{"compound": "Cd5ZnSSe5", "space_group": "P3m1", "method": "DFT-PBEsol", "calculated electronic band gap [eV]": 0.51}
{"compound": "CdI3", "space_group": "C2", "method": "DFT-r2SCAN", "calculated electronic band gap [eV]": 2.15}
{"compound": "Rb2NiH4", "space_group": "I4/mmm", "method": "DFT (LDA)", "calculated electronic band gap [eV]": 1.16}
{"compound": "Ag2HgGeSeTe3", "space_group": "Cm", "system": "Cm configuration, 50% heteroatomic pairs", "method": "MS-PBEl", "remark": "doubtful: the gap is so narrow that the bands may be crossed or inverted", "calculated electronic band gap [eV]": 0.02}